Computed values

Q: What does PBEsol give for a (11-20) slab of MgSc2Au4In (~12 Å thick ({110} of the parent cubic lattice), outermost In replaced by Ga)?
A: The average distance from each atom to its closest neighbor is 2.784 Å, the out-of-plane distance between the outermost atoms is 9.508 Å and the substituent–host nearest-neighbor distance in the film is 2.787 Å.